DFT results

crystal & symmetry & system & theory & remark & result & expt. \\
\hline
chalcopyrite copper indium selenide & - & substitutional Co on the In site (Co(In)), 1-in-10 replacement & HSEsol & doubtful: the moment doesn't fit the electron count, so bands are partly filled on this k-mesh & calculated width of the largest electronic gap close to E_F 0.782 eV; calculated E_LUMO − E_HOMO 0.000 eV; total spin moment m_s of the cell 2.25 Bohr magnetons; highest spin magnetic moment among all atomic sites 2.505 Bohr magnetons & undoped CuInSe2 (chalcopyrite, I-42d): band gap = 0.98 eV \\
GeSi2 & Pmna & neutral Si vacancy (V(Si)) (next to 4 Si), calculated in a cell of 24 atoms & DFT-r2SCAN & - & average outward movement of the atoms coordinating the defect site -0.563 Å; displacement d_max of the most displaced host atom 2.055 Å & - \\
Hg2SiTe4(101) & I-42m & slab thickness = 16.7 Å & DFT-HSE06 & - & surface energy per unit area 0.12 J/m2 & - \\
ordered Cd0.6Zn0.4S0.6Te0.4(010) & Cm & slab thickness = 8.3 Å & DFT-PBEsol & - & surface energy per unit area 0.32 J/m2 & - \\
Al5Mo & C2/c & substitutional Si on the Mo site (Si(Mo)), 1-in-6 replacement & DFT-HSE06 & - & substitution energy 3.83 eV & - \\
Ga2OSc4 & - & (100) film, ca. 8 Å thick, in the ordered crystal's own setting, outermost Sc sites occupied by Al & DFT-r2SCAN & - & density of states N(E) averaged over approximately E_F ± 0.2 eV 0.641 states/eV per atom & - \\
ordered Mg0.5Cd0.5S & Cm & - & DFT-r2SCAN & - & electron band mass 0.23 m_e & - \\
O4RhTa(001) & P2/c & slab thickness = 7.7 Å & DFT-HSE06 & - & conduction band minimum below the vacuum level 5.04 eV & - \\
Pd2SnTe3Se3 & Cm & neutral Pd-on-Se antisite (next to 3 Pd), 27-atom cell & SOGGA & doubtful & density of states N(E) averaged over approximately E_F ± 0.4 eV 0.444 states/eV per atom & - \\
CrIn2O6Sc & R3 & substitutional Mg on the Cr site (Mg(Cr)), 1-in-4 replacement & DFT-r2SCAN & - & total spin moment m_s of the cell 8 Bohr magnetons; highest spin magnetic moment among all atomic sites 2.344 Bohr magnetons & - \\
antimony(III) selenide (Sb2Se3) & - & substitutional Bi on the Se site (Bi(Se)) (site 1 of 2) in a sheet, 1-in-18 replacement & DFT-HSE06 & - & calculated width of the largest electronic gap close to E_F 0.676 eV; calculated E_LUMO − E_HOMO 0.000 eV & - \\
Co3Ru5(11-20) & P3m1 & slab thickness = 5.3 Å & DFT-PBEsol & - & density of states N(E) averaged over approximately E_F ± 0.2 eV 1.496 states/eV per atom; spin polarization ratio near the Fermi energy -10.20 %; highest spin magnetic moment among all atomic sites 1.795 Bohr magnetons & - \\
BaAu2GeS2Se2 & P21212 & - & DFT (LDA) & - & calculated bandgap 0.15 eV & - \\
alpha-quartz germanium oxide & - & substitutional Te on the Ge site (Te(Ge)), 1-in-9 replacement & DFT-HSE06 & - & ⟨d_NN⟩ (dopant site, 4-fold coordination) 1.950 Å; ΔV/V (per-atom volumes) 4.630 % & - \\
Al4Ge2La2Ni(101) & I4/mmm & slab thickness = 4.1 Å & PET-OMat-S (machine-learned potential) & - & surface energy per unit area 1.12 J/m2 & - \\
Ag2AuVS4 & I-42m & neutral V vacancy, 32-atom cell, from the pure elements & DFT-PBEsol & - & E_form 4.60 eV & - \\
AlCoRhRu(11-20) & P3m1 & slab thickness = 4.1 Å & HISS & - & density of states N(E) averaged over approximately E_F ± 0.2 eV 0.228 states/eV per atom; spin polarization ratio near the Fermi energy 47.99 %; highest spin magnetic moment among all atomic sites 2.305 Bohr magnetons & - \\
ordered In0.2Al0.8P0.4As0.6 & Cm & neutral Al vacancy (V(Al)) (site 2 of 4), 30-atom host supercell, chemical potentials taken from the elemental phases & PET-OMat-S+D3(BJ) (machine-learned potential) & - & E_form 4.22 eV & - \\
scheelite-type barium molybdate(VI) & I4_1/a & (001) surface plane, slab thickness = 9.5 Å & DFT-r2SCAN & - & surface energy per unit area 0.44 J/m2 & - \\
Cl2F2La2Se & R-3m & - & PET-MAD-S 1.6+D3(BJ) (machine-learned potential) & - & E_form -3.40 eV atom⁻¹ & - \\
Ni6RuZn & P4/mmm & - & DFT-r2SCAN & - & density of states N(E) averaged over approximately E_F ± 0.4 eV 1.326 states/eV per atom & - \\
AgCa5(110) & P4/mmm & slab thickness = 5.3 Å & r2SCAN+SOC & doubtful: it includes the strain energy of another functional's geometry & surface energy per unit area 0.52 J/m2 & - \\
CrRh5(10-10) & P-62m & slab thickness = 12.0 Å & DFT-r2SCAN & - & surface energy per unit area 2.86 J/m2 & - \\
AsO6SbU & Cm & sheet, layer count 2 & rVV10 & doubtful & conduction band minimum below the vacuum level 4.49 eV & - \\